{"formula": "orthorhombic lanthanum gold nitride (La3AuN)", "sg": "Pnma, No. 62", "case": "V_{N}^0, μ_N at the N-rich limit", "xc": "r²SCAN+rVV10", "defect formation energy [eV]": 3.73}
{"formula": "orthorhombic hafnium tantalum silicide (HfTaSi)", "sg": "Fmmm, No. 69", "case": "V_{Hf}^0, μ_Hf at the Hf-rich limit", "xc": "DFT (r2SCAN)", "defect formation energy [eV]": 3.05}
{"formula": "2H-YCuO2", "sg": "P63/mmc", "case": "neutral O vacancy, O-rich", "xc": "DFT (r2SCAN)", "defect formation energy [eV]": 5.60}
{"formula": "hexagonal Dy-Pt-In compound DyPt2In", "sg": "P63/mmc, No. 194", "case": "V_{Dy}^0, μ_Dy at the Dy-rich limit", "xc": "DFT (r2SCAN)", "defect formation energy [eV]": 4.85}
{"formula": "monoclinic Y-Mg-Pt compound Y4Mg3Pt2", "sg": "P2/m, No. 10", "case": "V_{Y}^0, μ_Y at the Y-rich limit", "xc": "DFT (r2SCAN)", "defect formation energy [eV]": 2.17}
{"formula": "tetragonal barium tantalum oxide (BaTa4O6)", "sg": "P4/mmm, No. 123", "case": "V_{O}^0, μ_O at the O-rich limit", "xc": "DFT (r2SCAN)", "defect formation energy [eV]": 5.94}
{"formula": "trigonal calcium zinc arsenide (CaZn2As2)", "sg": "P-3m1, No. 164", "case": "V_{Zn}^0, μ_Zn at the Zn-rich limit", "xc": "DFT (r2SCAN)", "defect formation energy [eV]": 1.45}
{"formula": "orthorhombic rubidium bismuth zinc telluride (RbBiZnTe3)", "sg": "Cmcm, No. 63", "case": "V_{Te}^0, μ_Te at the Te-rich limit", "xc": "r²SCAN+rVV10", "defect formation energy [eV]": 1.80}
{"formula": "tetragonal silver mercury tin telluride (Ag2HgSnTe4)", "sg": "I-42m, No. 121", "case": "V_{Sn}^0, μ_Sn at the Sn-rich limit", "xc": "r²SCAN+rVV10", "defect formation energy [eV]": 2.55}
{"formula": "rhombohedral Ag2C2O6Zn", "sg": "R-3, No. 148", "case": "V_{O}^0, μ_O at the O-rich limit", "xc": "DFT (r2SCAN)", "defect formation energy [eV]": 3.63}
{"formula": "delafossite CuGaO2", "case": "V_{O}^0, μ_O at the O-rich limit", "xc": "DFT (r2SCAN)", "defect formation energy [eV]": 5.00}
{"formula": "cubic O4SiTi", "sg": "F-43m, No. 216", "case": "V_{O}^0, μ_O at the O-rich limit", "xc": "hybrid DFT (HSE06)", "defect formation energy [eV]": 5.63}
{"formula": "cubic ordered Cd0.875Zn0.125Te", "sg": "F-43m, No. 216", "case": "V_{Cd}^0, μ_Cd at the Cd-rich limit", "xc": "r²SCAN+rVV10", "defect formation energy [eV]": 2.68}
{"formula": "cubic U-Ni-Pt compound UNi4Pt", "sg": "F-43m, No. 216", "case": "V_{Ni}^0, μ_Ni at the Ni-rich limit", "xc": "DFT (r2SCAN)", "defect formation energy [eV]": 1.37}
{"formula": "tetragonal Nb-Pt-Zn compound NbPt2Zn", "sg": "P4/mmm, No. 123", "case": "V_{Zn}^0, μ_Zn at the Zn-rich limit", "xc": "DFT (r2SCAN)", "defect formation energy [eV]": 1.54}
{"formula": "monoclinic niobium nitride (Nb3N2)", "sg": "C2/m, No. 12", "case": "V_{N}^0, μ_N at the N-rich limit", "xc": "DFT (r2SCAN)", "defect formation energy [eV]": 1.97}
{"formula": "tetragonal Fe-Co-Al compound Fe2CoAl4", "sg": "I4/mmm, No. 139", "case": "V_{Co}^0, μ_Co at the Co-rich limit", "xc": "DFT (r2SCAN)", "defect formation energy [eV]": 0.44}
{"formula": "Zr4AlC3", "sg": "P63/mmc", "case": "neutral Al vacancy, Al-rich", "xc": "DFT (r2SCAN)", "defect formation energy [eV]": 2.44}
{"formula": "tetragonal cadmium beryllium telluride (CdBe4Te5)", "sg": "I-4, No. 82", "case": "V_{Te}^0, μ_Te at the Te-rich limit", "xc": "r²SCAN+rVV10", "defect formation energy [eV]": 3.41}
{"formula": "YTi5N4", "sg": "C2/m", "case": "neutral N vacancy, N-rich", "xc": "DFT (r2SCAN)", "defect formation energy [eV]": 3.94}
{"formula": "monoclinic NiO6Si2Zn", "sg": "C2/c, No. 15", "case": "V_{O}^0, μ_O at the O-rich limit", "xc": "r²SCAN+U", "defect formation energy [eV]": 5.54}
{"formula": "BaSn3S4", "sg": "Pm", "case": "neutral S vacancy, S-rich", "xc": "HSE06+D3", "defect formation energy [eV]": 2.56}
{"formula": "orthorhombic potassium lead telluride (K2PbTe2)", "sg": "Cmc21, No. 36", "case": "V_{K}^0, μ_K at the K-rich limit", "xc": "r²SCAN+rVV10", "defect formation energy [eV]": 2.14}
{"formula": "Ni2TiO4", "sg": "P4122", "case": "neutral O vacancy, O-rich", "xc": "DFT (r2SCAN)", "defect formation energy [eV]": 4.51}
{"formula": "monoclinic Li4Ni2O10Si3", "sg": "C2/c, No. 15", "case": "V_{O}^0, μ_O at the O-rich limit", "xc": "r²SCAN+U", "defect formation energy [eV]": 5.55}
{"formula": "Y2PtSi", "sg": "Amm2", "case": "neutral Y vacancy, Y-rich", "xc": "DFT (r2SCAN)", "defect formation energy [eV]": 3.77}
{"formula": "orthorhombic calcium gold nitride (Ca3AuN)", "sg": "Pnma, No. 62", "case": "V_{N}^0, μ_N at the N-rich limit", "xc": "DFT (r2SCAN)", "defect formation energy [eV]": 2.13}
{"formula": "rhombohedral BiAlO3", "sg": "R3c", "case": "neutral Al vacancy, Al-rich", "xc": "DFT (r2SCAN)", "defect formation energy [eV]": 10.93}
{"formula": "KAg6Se4", "sg": "I4/mmm", "case": "neutral Ag vacancy, Ag-rich", "xc": "DFT (r2SCAN)", "defect formation energy [eV]": 0.51}
{"formula": "monoclinic S6Sb3Y", "sg": "P21/m, No. 11", "case": "V_{Sb}^0, μ_Sb at the Sb-rich limit", "xc": "r²SCAN+rVV10", "defect formation energy [eV]": 0.87}
{"formula": "rhombohedral calcium tin selenide (CaSnSe2)", "sg": "R-3m, No. 166", "case": "V_{Sn}^0, μ_Sn at the Sn-rich limit", "xc": "DFT (r2SCAN)", "defect formation energy [eV]": 0.51}
{"formula": "rhombohedral rubidium bismuth sulfide (RbBiS2)", "sg": "R-3m, No. 166", "case": "V_{Bi}^0, μ_Bi at the Bi-rich limit", "xc": "r²SCAN+rVV10", "defect formation energy [eV]": 3.92}